compound, space group, system, functional, remark, result
dissociation of Rh(acac)3* into Rh(acac)2* and acac* on Rh(111) with 5.1 preadsorbed O atoms per nm², -, "1.57 nm² cell, acac: acetylacetonate", harmonic transition-state theory on r2SCAN+rVV10//rev-vdW-DF2, "the same calculation in rev-vdW-DF2 missed its lab check on clean surfaces' barriers; the energy of spin polarization is rev-vdW-DF2's; DFT didn't follow the whole path; the slab's lower magnetic state isn't used; may be too fast, as any rise to the separated fragments isn't counted", log10 of the forward rate coefficient in s⁻¹ at 200 °C -1.2; log10 of the forward rate coefficient in s⁻¹ at 300 °C 1.5; log10 of the forward rate coefficient in s⁻¹ at 400 °C 3.5
gas-phase reaction Si(CH3)3(N(CH3)2) + SiCl(OSiH3)3 → SiCl(CH3)3 + Si(OSiH3)3(N(CH3)2), -, second reactant: a molecular model of a chloride; surface modeled: silica, ωB97X-D3(BJ), -, "ΔSr(T = 298 K, P = 1 bar) -19.8 J/(mol K); change in zero-point energy on reaction 1.7 kJ mol⁻¹"
"hydroxylated α-cristobalite SiO2(101) (single silanols, 4.9 OH/nm²)", -, "surface O atom (bonded to Si, and to Zr of the adsorbate; 0.2 Å below the adsorbate-free surface's top heavy atom) beside the adsorbed product of the step O-Zr(C5H5)(NMe2)2* + O3 → O-Zr(C5H5)(NMe2)(NMeCH2-OOOH)* (earlier: ZrCp(NMe2)3 binds at O-H and loses NMe2 as HNMe2), coverage 0.61 × 10¹⁴ cm⁻²", HSE06 ΔSCF on r2SCAN+rVV10 geometries, "its lab check passed, but had no case like this; the product may have lower forms", BE(O 1s) relative to E_vac of the surface prior to adsorption (single-line experimental calibration) 536.63 eV; O 1s chemical shift referenced to the substrate's own O 1s line -1.32 eV
out-diffusion of oxygen at the (0001) face of ruthenium, -, "areal density 1.7 O atoms/nm², from the strongest binding site no more than 2.15 Å below the surface to the strongest one on it", r2SCAN+rVV10 on rescaled rev-vdW-DF2 geometries, -, overall activation energy (no ZPE) 0.52 eV
beta-Si3N4, No. 176, "Au_{i} center, charge 0, spin 1/2, about C3h symmetry, nucleus: Si with 4 N at 1.73 Å, 6.06 Å from the atom with the most spin, mean of 6 alike", HSE06 hybrid DFT, the isotropic part lacks core polarization, ²⁹Si principal hyperfine coupling constant (smallest in magnitude) -0.92 MHz; median-magnitude eigenvalue of A(²⁹Si) -0.93 MHz; largest-magnitude principal value of the ²⁹Si hyperfine tensor -1.08 MHz
tetragonal (P42/nmc) ZrO2 doped with 6.25 at.% Ti (cation basis), -, "epitaxially strained to the (001) plane of the polar phase at -1% biaxial strain, in its own lowest-energy orientation, single Zr30Ti2O64 SQS", DFT-LDA, the same calculation in r2SCAN+rVV10 missed its lab check, "mean strain-clamped static permittivity, electronic plus ionic 41.8; zero-frequency out-of-plane permittivity, strain-clamped, with in-plane fourfold axis 52.8; smallest principal component of the clamped static dielectric tensor 20.9; intermediate principal static dielectric constant at constant strain 49.2; ε_max^S (static, largest principal value) 55.1"
am-InGaZnO4 with a surface OH concentration of 6.9 per nm², -, "surface Ga atom (bonded to 4 O, and to O of the adsorbate; 2.7 Å below the adsorbate-free surface's top heavy atom) beside the adsorbed product of the step O-MoO2Cl* + H2O → O-MoO2(OH)* + HCl (earlier: MoO2Cl2 binds at O-H and loses Cl as HCl), coverage 0.86 × 10¹⁴ cm⁻²", r2SCAN+rVV10, "one small patch, and a learned potential made the glass; the surface is metastable, as it has a lower form; the product may have lower forms", minimum bond distance r_min(Ga–O) 1.83 Å; d_max(Ga–O) 1.93 Å; r(Ga_surf–O_ads) 2.19 Å
Ge–O bond cleavage in Ge(OH)2F-OSiH3 (a cluster model of SiGe oxide) by HF and H3O⁺ in aqueous solution, -, "reactants plus 3 explicit H2O, preformed etchant complex conc. 1 M, associative mechanism", r2SCAN-D4/SMD//B3LYP-D4, this method missed its lab check, largest free energy barrier at 25 °C measured from the reactants or any preceding minimum 41.3 kJ mol⁻¹; base-10 logarithm of the per-bond Eyring rate in s⁻¹ at 25 °C and a pre-associated etchant concentration of 1 mol L⁻¹ 5.6
"free-standing ZrO2 slab (parent phase: antipolar orthorhombic Pbca, orientation: (100), cation layers: 7)", -, "bare slab, Miller indices for a 10.1 × 5.3 × 5.1 Å cell", r2SCAN+rVV10, not checked against measurements, average bond distance in metal layer 1 counting from the face with the higher vacuum energy 2.077 Å; average bond distance in metal layer 2 counting from the face with the higher vacuum energy 2.149 Å; average bond distance in metal layer 3 counting from the face with the higher vacuum energy 2.127 Å; average bond distance in metal layer 4 counting from the face with the higher vacuum energy 2.148 Å; average bond distance in metal layer 5 counting from the face with the higher vacuum energy 2.153 Å; average bond distance in metal layer 6 counting from the face with the higher vacuum energy 2.146 Å
"Mo (110), bare", -, "H2 adsorbed on a full inhibitor layer of pyrrole (bound by pyrrole → C4H4N* + ½ H2; 4.6 per nm²), 1.54 nm² supercell", r2SCAN+rVV10, -, "Δμ per cell on adsorption (positive for positive end outward) -0.01 e Å; adsorption-induced work function change 0.02 eV; ZPE correction to the adsorption energy 0.05 eV; adsorption entropy ΔS_ads at 250 °C and 1 bar, harmonic approximation -73 J/(mol K)"
surface reaction H2O_ads → OH_ads + H_ads on Ir(111) with 5.8 × 10¹⁴ cm⁻² of preadsorbed O, -, surface cell area 1.03 nm², harmonic transition-state theory on RPBE//rev-vdW-DF2, any barrier to entering the layer is left out, "log10 of the reactive sticking coefficient at 300 °C, neglecting site blocking by the layer -10.0"
cubic GaSb, -, -, HSE06 hybrid DFT, -, isotropic on-site force constant of Ga 8.3 eV/Å²